With r2SCAN, we obtain for AgCs3F6 (I4/mmm) a magnetic moment per atom of 0.00 μB per atom.

Calculations on the (10-10) NiAs-type CrSe surface with r2SCAN yield a work function of 4.78 eV.

Calculations on Mo2V2C3 (C2/m) with r2SCAN yield a bulk modulus of 254 GPa.

Calculations on AlSrSiN3 (P2_1) with r2SCAN yield a mass density of 4.18 g/cc, an energy above the convex hull of competing phases of 6 meV atom⁻¹ and a cohesive energy of 5.54 eV per atom. Experimentally, AlSrSiN3 (orthorhombic, Cmc21) has a density of 4.145 g/cm³ (calculated from X-ray cell).

With AFQMC on the volume (with the RPA's size correction), we obtain for Al3BC (P6_3/mmc) an AFQMC bulk modulus of 148 GPa, an AFQMC equilibrium volume of 12.21 Å³ per atom and a volume correction ΔV/V from AFQMC of 1.1 %.

With HSEsol, we obtain for MnCu2I4 (I-42m) a cell volume per atom of 31.4 Å³ per atom.

Calculations on ZnMg2Se2S (Cmc2_1) with HSE06 yield a computed VBM–CBM gap of 3.54 eV.

Calculations on the (150) AuSrBaN surface (Cmcm) with r2SCAN yield a surface energy per unit area of 0.51 J m-2.

Calculations on BeCu2GeSe4 (I-4) with r2SCAN yield a magnetic moment per atom of 0.00 μB per atom.

With r2SCAN, we obtain for Mn (I-43m) a magnetic moment per atom of 0.37 μB per atom.

Calculations on Pd3RaP2 (C2/m) with r2SCAN yield a mass density of 8.77 g/cc, an energy above the convex hull of competing phases of 82 meV atom⁻¹, a cohesive energy of 4.11 eV per atom and a DOS at the Fermi level of 0.41 per eV per atom.

Calculations on Sc4Sr3O9 (R32) with r2SCAN+rVV10 yield a magnetic moment per atom of 0.00 μB per atom.